{"compound": "Ti(N(CH3)2)2 adsorbed on Si/Ti-terminated C54-TiSi2(131) (axes a < b < c)", "method": "rev-vdW-DF2", "Ti-H bond length within the adsorbate [Å]": 2.13}